First-principles data

InGaZnO4 in the amorphous phase, Ga atom (bonded to 4 O; 3.86 Å from the defect) at interstitial H (charge -1; as H on metal; nearest metals Ga at 1.6 Å, Zn at 2.9 Å, Ga at 3.2 Å, In at 3.2 Å and Ga at 3.3 Å) | HSE06 on r²SCAN geometries (remark: such values missed their lab check; a learned potential made the glass; usually not the lowest form at this charge) | quadrupole coupling C_Q of ⁷¹Ga 28.9 MHz